Computed values

cyanospinel zinc potassium cyanide by r²SCAN+D3 => isotropic shear modulus 3.99 GPa, isotropic Young's modulus 11.2 GPa, isotropic Poisson's ratio 0.405, elastic constant C11 27.1 GPa, elastic constant C12 16.0 GPa, elastic constant C13 16.0 GPa